{"formula": "amorphous oxide of Ga and Zn in the atomic ratio 1:1", "case": "O atom (bonded to 2 Ga and 2 Zn at 1.90 to 2.11 Å), defect-free, melt-quenched sample 2", "xc": "HSE06 on r²SCAN geometries", "remark": "such values missed their lab check; a learned potential made the glass", "¹⁷O NMR quadrupolar coupling parameter C_Q [MHz]": 1.85}
{"formula": "Ba-alloyed SrTiO3 perovskite with 1 Ba on the Sr sublattice per 4 formula units", "case": "(001) film clamped to the lattice of SrRuO3, space group Pm", "xc": "r²SCAN+rVV10", "remark": "not checked against measurements; for one orientation of the dopants", "strain-induced energy change ΔE from the zero-stress state [meV per formula unit]": 1.2, "mean in-plane stress (positive for tension) [GPa]": -0.7, "biaxial strain ε (ε > 0 for tension) [%]": -0.37}